First-principles data

pair of neutral He and W atoms in vacuum, most stable electronic state found / scalar-relativistic r²SCAN / highest occupied one-electron energy level at an internuclear separation of 1.4 Å: -4.13 eV / highest occupied one-electron energy level at an internuclear separation of 1.5 Å: -4.12 eV / highest occupied one-electron energy level at an internuclear separation of 1.6 Å: -3.32 eV / highest occupied one-electron energy level at an internuclear separation of 1.8 Å: -3.56 eV / highest occupied one-electron energy level at an internuclear separation of 2 Å: -3.78 eV / highest occupied one-electron energy level at an internuclear separation of 2.2 Å: -3.94 eV
pair of neutral F and Sb atoms in vacuum, most stable electronic state found / scalar-relativistic r²SCAN / highest occupied one-electron energy level at an internuclear separation of 0.5 Å: -3.00 eV / highest occupied one-electron energy level at an internuclear separation of 0.6 Å: -4.24 eV / highest occupied one-electron energy level at an internuclear separation of 0.7 Å: -4.64 eV / highest occupied one-electron energy level at an internuclear separation of 0.8 Å: -4.57 eV / highest occupied one-electron energy level at an internuclear separation of 0.9 Å: -3.89 eV / highest occupied one-electron energy level at an internuclear separation of 1 Å: -4.71 eV
pair of neutral Cs and W atoms in vacuum, most stable electronic state found / scalar-relativistic r²SCAN / highest occupied one-electron energy level at an internuclear separation of 2.6 Å: -3.09 eV / highest occupied one-electron energy level at an internuclear separation of 2.8 Å: -3.01 eV
pair of neutral Sn and Pt atoms in vacuum, most stable electronic state found / scalar-relativistic r²SCAN / highest occupied one-electron energy level at an internuclear separation of 0.9 Å: -5.74 eV / highest occupied one-electron energy level at an internuclear separation of 1 Å: -6.11 eV / highest occupied one-electron energy level at an internuclear separation of 1.1 Å: -5.68 eV / highest occupied one-electron energy level at an internuclear separation of 1.2 Å: -5.12 eV / highest occupied one-electron energy level at an internuclear separation of 1.3 Å: -4.58 eV / highest occupied one-electron energy level at an internuclear separation of 1.4 Å: -4.10 eV